Simulation summary

| formula | symmetry | case | theory | remark | ionization potential [eV] |
|---|---|---|---|---|---|
| (10-1)-oriented MgTi2O2(PO4)2 surface | P2_1/c, No. 14 | O-terminated, with O, O, half a layer of P, O, O and Ti beneath, from the bulk band edges | hybrid DFT (HSE06) | - | 10.5 |
| (100)-oriented zinc-blende magnesium selenide surface | F-43m, No. 216 | terminated by half a layer of Mg, with Se beneath, from the bulk band edges | hybrid DFT (HSE06) | - | 6.2 |
| Ba3Sc4O9 | R-3 | (01-12) surface, ending in O over Ba, from the bulk band edges | hybrid DFT (HSE06) | - | 5.1 |
| Pr2O2Se (praseodymium oxyselenide) | P-3m1, No. 164 | (01-11)-oriented surface, O-terminated, with Pr beneath, from the bulk band edges | hybrid DFT (HSE06) | 4f levels left out | 5.4 |
| (001)-oriented RuOF2 surface | Immm, No. 71 | F-terminated, with RuO beneath, from the bulk band edges | hybrid DFT (HSE06) | - | 7.9 |
| (001)-oriented BaY2ZnO5 surface | Pnma, No. 62 | BaO-terminated, with Y beneath, from the bulk band edges | DFT (r2SCAN) | - | 3.9 |
| (100)-oriented BiIn2Te4 surface | P4/nnc, No. 126 | Te-terminated, with Te and BiIn2 beneath, from the bulk band edges | hybrid DFT (HSE06) | - | 5.9 |
| SrRuO3 (SRO) | C2/m, No. 12 | (31-2)-oriented surface, SrRuO3-terminated, with SrRuO3 beneath, from the bulk band edges | DFT (r2SCAN) | - | 3.7 |